First-principles data

At the SCAN level, MnFe2 (C2/m) (+1.5% biaxial strain in the (001) plane) shows a net magnetic moment μ of 0.0 μB per atom.
At the PBE+U level, Rb2Cr4O9 (P42/m) shows a net magnetic moment μ of 0.5 μB per atom.